Sr₂CuZnO₂Se₂ in #156 by r²SCAN+SOC → magnetic anisotropy energy density -0.057 MJ/m³, magnetocrystalline anisotropy (MCA) -0.057 meV per magnetic atom, spin magnetization μ₀M 0.05 T
CrWF₆ in #148 by r²SCAN+SOC → magnetic anisotropy energy density -4.69 MJ/m³, magnetocrystalline anisotropy (MCA) -1.5 meV per magnetic atom
YMn₃Si₂ in #191 by r²SCAN+SOC → magnetic anisotropy energy density 0.19 MJ/m³, magnetocrystalline anisotropy (MCA) 0.038 meV per magnetic atom
Zr2FeCo3 in P63/mmc by r²SCAN+SOC → magnetic anisotropy energy density 0.37 MJ/m³, magnetocrystalline anisotropy (MCA) 0.049 meV per magnetic atom
NiRh₄AuGa₂ in #123 by r²SCAN+SOC → magnetic anisotropy energy density -1.04 MJ/m³, magnetocrystalline anisotropy (MCA) -0.72 meV per magnetic atom
Mn₃Al₁₀ in #194 by r²SCAN+SOC → magnetic anisotropy energy density 0.0029 MJ/m³, magnetocrystalline anisotropy (MCA) 0.0011 meV per magnetic atom
Sc₄Co₃ in #166 by r²SCAN+SOC → magnetic anisotropy energy density 0.0021 MJ/m³, magnetocrystalline anisotropy (MCA) 0.0005 meV per magnetic atom
CsCr(SeO₄)₂ in #147 by r²SCAN+SOC → magnetic anisotropy energy density 0.025 MJ/m³